Within PBEsol, Au₂CuLa₃Pt₆ (C2/m) is found to have a density of 15.27 g/cm³, a mean distance to the nearest neighbour of 2.929 Å, a lattice constant a of 10.12 Å, a lattice constant b of 6.019 Å, a lattice constant c of 7.304 Å and a β of the conventional cell of 91.79 °.
C₃N₂Nb₆ (C2/m) was studied in r²SCAN, where its density equals 7.845 g/cm³, its mean distance to the nearest neighbour equals 2.158 Å, its lattice constant a equals 5.454 Å, its lattice constant b equals 9.484 Å, its lattice constant c equals 5.411 Å and its β of the conventional cell equals 109.9 °.